Simulation summary

Calculations on a W atom occupying a Mo lattice site in AlBMo MAB phase (#63) (5.56% W doping) with PBEsol yield a density of states within about 0.4 eV of the Fermi energy of 0.223 states/eV per atom.

With optB86b-vdW, we obtain for trigonal Ge2Pt5Ru2Si2 (#156) a density of states within about 0.4 eV of the Fermi energy of 0.491 states/eV per atom.

With LDA, we obtain for monoclinic CoMo2W (#12) a density of states within about 0.4 eV of the Fermi energy of 0.992 states/eV per atom.

With PBE, we obtain for a 2D slab of Nb3S3Se5Sn a density of states within about 0.4 eV of the Fermi energy of 0.493 states/eV per atom.

With r2SCAN, we obtain for a substitutional Cs impurity in body-centered cubic strontium (12.5% Cs doping) (remark: doubtful: the average over energy may be far from the value at the Fermi level itself, and can even change the other way) a density of states within about 0.4 eV of the Fermi energy of 1.324 states/eV per atom.

Calculations on Fe3Co2Ni (Cmmm) with r2SCAN yield a density of states within about 0.4 eV of the Fermi energy of 0.688 states/eV per atom, a spin polarization near EF of -60.87 % and a maximum spin magnetic moment on a single atom of 3.034 μ_B.

Calculations on a Ni atom occupying a Li lattice site in tetragonal Cl8CoLi6 (#139) (1/12 substitution) with PBEsol (remark: doubtful) yield a density of states within about 0.4 eV of the Fermi energy of 0.326 states/eV per atom and a spin polarization near EF of -99.17 %.

With MS2, we obtain for tetragonal Co2Si2Zr (#139) a density of states within about 0.4 eV of the Fermi energy of 0.419 states/eV per atom.

Calculations on O substituting for N in GaAlNAs (Pmc21) (12.5% O) with revTPSS yield a density of states within about 0.4 eV of the Fermi energy of 0.090 states/eV per atom.

With LDA, we obtain for a Ga atom occupying a Si lattice site in orthorhombic IrSiTa (#62) (25% Ga doping) a density of states within about 0.4 eV of the Fermi energy of 0.419 states/eV per atom.

Calculations on a neutral O interstitial in orthorhombic BCoNi (#46) (24-atom host supercell) with PBEsol yield a density of states within about 0.4 eV of the Fermi energy of 0.850 states/eV per atom, a spin polarization near EF of -9.55 %, a net magnetic moment of the simulation cell (spin only) of 1.827 μ_B and a maximum spin magnetic moment on a single atom of 0.301 μ_B.

With LDA, we obtain for an O atom occupying a N lattice site (site 3 of 3) in trigonal CHf4N5Nb2 (#164) (20% O doping) a density of states within about 0.4 eV of the Fermi energy of 0.283 states/eV per atom.

Calculations on rhombohedral Al (aluminum) (#166) with PBEsol yield a density of states within about 0.4 eV of the Fermi energy of 0.250 states/eV per atom.

With LDA, we obtain for a neutral vacancy on the Ca sublattice in trigonal Al2CaSi2 (#164) (biaxially strained by +1% in the (0001) plane, cell of 30 atoms) a density of states within about 0.4 eV of the Fermi energy of 0.256 states/eV per atom.

Calculations on tetragonal Nb2O12PbSr4Ti (#123) with revPBE yield a density of states within about 0.4 eV of the Fermi energy of 0.143 states/eV per atom.

With revPBE, we obtain for YSc4N5 (I4/mmm) a density of states within about 0.4 eV of the Fermi energy of 0.038 states/eV per atom.

With PBE, we obtain for tetragonal FeLiP (#129) a density of states within about 0.4 eV of the Fermi energy of 0.490 states/eV per atom.

Calculations on a neutral Hf-on-Ti antisite in orthorhombic ordered Hf0.75Ti0.25C (#65) (32-atom host supercell) with BLYP yield a density of states within about 0.4 eV of the Fermi energy of 0.147 states/eV per atom.

Calculations on ZrN (P63/mmc) with SCAN yield a density of states within about 0.4 eV of the Fermi energy of 0.254 states/eV per atom.

With LAK, we obtain for monoclinic CdMg5 (#12) a density of states within about 0.4 eV of the Fermi energy of 0.331 states/eV per atom.

Calculations on AlB2-type NbB2 (P6/mmm) (under +1.2% of biaxial strain in the (0001) plane) with LDA yield a density of states within about 0.4 eV of the Fermi energy of 0.318 states/eV per atom.

Calculations on a neutral In-on-Sb antisite (site 1 of 2) in In3PSb2 (P3m1) (24-atom cell) with PBE yield a density of states within about 0.4 eV of the Fermi energy of 0.184 states/eV per atom.

Calculations on an Al atom occupying a Nb lattice site in hexagonal NbTe4W (#187) (1/4 substitution) with rev-vdW-DF2 yield a density of states within about 0.4 eV of the Fermi energy of 0.465 states/eV per atom.

Calculations on a neutral Rh vacancy in Nb3Rh (Pm-3n) (32-atom cell) with PBEsol yield a density of states within about 0.4 eV of the Fermi energy of 0.973 states/eV per atom.